Calculated properties

1. NbWS4 [R3m], neutral Nb-on-W antisite (site 1 of 2), 36-atom cell: HSE06+D3(BJ) average DOS within approximately ±0.4 eV of the Fermi level 0.378 states/eV per atom
2. hexagonal WNi2 [P6/mmm]: r2SCAN+rVV10 average DOS within approximately ±0.4 eV of the Fermi level 0.971 states/eV per atom
3. tetragonal MgPtAl5 [P4/mmm], neutral Al-on-Mg antisite, 28-atom supercell: hybrid DFT (HSE06) average DOS within approximately ±0.4 eV of the Fermi level 0.289 states/eV per atom
4. Sc3Te4 [Pbam], neutral Sc vacancy (site 2 of 2), 28-atom cell: hybrid DFT (HSE06) average DOS within approximately ±0.4 eV of the Fermi level 0.124 states/eV per atom
5. HfNb2C3 [P-3m1], Mo substituting for Nb, 1 in 8: HISS average DOS within approximately ±0.4 eV of the Fermi level 0.186 states/eV per atom
6. orthorhombic V2W2CN3 [Fmm2], substitutional O on the N site (next to 4 V and 2 W), on 1 of 9 sublattice sites: DFT-LDA average DOS within approximately ±0.4 eV of the Fermi level 0.394 states/eV per atom
7. RuZnSn4 [I4/mcm], neutral Zn vacancy, 24-atom cell: r2SCAN+SOC (remark: doubtful) average DOS within approximately ±0.4 eV of the Fermi level 0.233 states/eV per atom
8. La2PdZnAs2O2 [P-4m2], S substituting for As, 1 in 8: DFT (r2SCAN) average DOS within approximately ±0.4 eV of the Fermi level 0.293 states/eV per atom
9. MnFe3Si4 [R3]: hybrid DFT (HSE06) average DOS within approximately ±0.4 eV of the Fermi level 0.357 states/eV per atom, spin polarization around the Fermi energy -42.89 %, highest spin moment of any atom 2.481 μB
10. tetragonal Fe6CoSi [P4/mmm], neutral Fe-on-Co antisite, 32-atom supercell: DFT (PBEsol) average DOS within approximately ±0.4 eV of the Fermi level 0.901 states/eV per atom, spin polarization around the Fermi energy -2.89 %, total spin magnetic moment of the cell 55.88 μB, highest spin moment of any atom 2.435 μB
11. hexagonal Y2AuCuSi2 [P-6m2], neutral Au vacancy defect, 24-atom supercell: DFT (r2SCAN) average DOS within approximately ±0.4 eV of the Fermi level 0.378 states/eV per atom
12. CaAu8Al4 [C2/m], Ge substituting for Al, 1 in 8: DFT (r2SCAN) average DOS within approximately ±0.4 eV of the Fermi level 0.300 states/eV per atom